a-InGaZnO4 (low density, 5.53 g/cc), O atom (bonded to 1 In, 2 Ga and 1 Zn; 3.73 Å from the defect) at an O vacancy (charge 0; the missing O was bonded to 1 In and 2 Ga; nearest metals Ga at 1.6 Å, In at 1.7 Å, Ga at 2.5 Å, Zn at 3.0 Å and Ga at 3.5 Å) by DFT-r2SCAN (remark: not checked against measurements; a learned potential made the glass; with the core hole its sign may differ) => initial-state O 1s core-level binding energy shift relative to the O average in the defect-free film 0.24 eV, O 1s binding energy shift in the initial-state approximation, relative to the same atom without the defect -0.15 eV